DFT results

crystal & symmetry & case & theory & remark & solution energy (Ti-rich, Li from bulk Li) [eV] & solution energy (Si-rich, Li from bulk Li) [eV] \\
\hline
orthorhombic titanium disilicide & Fddd, no. 70 & substitutional Li on the Si site, rich limits from the elemental reference phases or the onset of spontaneous vacancy formation, neglecting secondary compound phases & r2SCAN & not checked against measurements & 0.72 & 1.51 \\